Calculated properties

formula & space group & theory & remark & energy of mixing from GeSi2O6 and SnSi2O6 in the C222 structure [meV/atom] \\
\hline
SnGeSi$_4$O$_{12}$ & C222 & MACE-MPA-0 (machine-learned potential) & doubtful: the cell and its end members may not have kept one structure & 1.586 \\